First-principles data

Compound, Space group, Method, Remark, Maximum zone-center phonon frequency (no LO-TO splitting) [cm-1]
ordered Cd0.25Zn0.75S0.75Te0.25, P3m1, PBEsol, without LO-TO splitting, 333